Calculated properties

Calculations on ZrWCoSi₂ (I4̄m2) with DFT-LDA yield a DOS near EF (about ±0.2 eV) of 0.916 states/eV per atom, a spin polarisation near the Fermi level of -30.99 % and a maximum local spin moment of 0.737 μB. With DFT-LDA, we obtain for VCrPt₆ (P4/mmm) (+0.75% biaxial strain in the (001) plane) a DOS near EF (about ±0.2 eV) of 1.009 states/eV per atom, a spin polarisation near the Fermi level of 56.65 % and a maximum local spin moment of 2.918 μB.